First-principles data

| Formula | Case | Method | Remark | Result |
|---|---|---|---|---|
| hydroxylated (101) surface of α-cristobalite SiO₂, 4.9 OH nm⁻², all single silanols | reaction O-InMe2* + H2O + H2O → O-InMe(OH)* + CH4 + H2O (co-reactant's ligand exchange; following O-H* + InMe3 → O-InMe2* + CH4; the grafted In is bonded to one O and one OH of the surface), slab model with a 1.63 nm² lateral cell | r2SCAN+rVV10 | - | R(H-O) in the transition-state geometry, new bond 1.01 Å; R(H-C) in the transition-state geometry, new bond 1.44 Å; R(In-O) in the transition-state geometry, new bond 2.10 Å; TS bond length of the shorter of the two O–H bonds that are cleaved 1.23 Å; TS bond length of the longer of the two O–H bonds that are cleaved 1.58 Å; TS bond length of the In–C bond that is cleaved 2.32 Å |
| OH-terminated amorphous Al₂O₃ (7.2 OH nm⁻²) | reaction OH* + Si(nBu)(OH)3 → C4H11O3Si* + H2O (Si(nBu)(OH)3 = butyltrihydroxysilane), 1.11 nm² of surface per supercell | r2SCAN+rVV10 | one patch of a glass that a learned potential made; the slab has a lower form | H–O separation at the saddle point for the bond that forms 1.19 Å; Al–O separation at the saddle point for the bond that forms 2.10 Å; d_TS(O–H) of the bond cleaved in the reaction 1.23 Å; d_TS(Al–O) of the bond cleaved in the reaction 1.84 Å; lower bound on the magnitude of the imaginary vibrational frequency at the transition state 244 cm^-1 |
| Cu₂O(100) model of the Cu native oxide, with 5.6 bridging OH sites per nm² | reaction Ru(C6H6)(chd) → C12H13Ru* + H* (by C-H scission, and then H2O leaves to the gas, taking the surface's OH with it; Ru(C6H6)(chd) = (benzene)(1,3-cyclohexadiene)ruthenium), 1.43 nm² of surface per supercell | r2SCAN+rVV10 | - | H–O separation at the saddle point for the bond that forms 1.40 Å; C–Cu separation at the saddle point for the bond that forms 1.97 Å; d_TS(C–H) of the bond cleaved in the reaction 1.29 Å; lower bound on the magnitude of the imaginary vibrational frequency at the transition state 562 cm^-1; ZPE correction to the transition-state energy, relative to the separated reactants -0.17 eV |
| unfunctionalized a-InGaZnO₄ | reaction NH3 → NH2* + H* (dissociative adsorption), simulation box cross-sectional area: 1.16 nm2 | r2SCAN+rVV10 | one patch of a glass that a learned potential made | saddle-point distance R(H···O) of the bond formed in the reaction 0.98 Å; saddle-point distance R(N···Zn) of the bond formed in the reaction 1.93 Å; TS bond length of the scissile H-N bond 2.04 Å |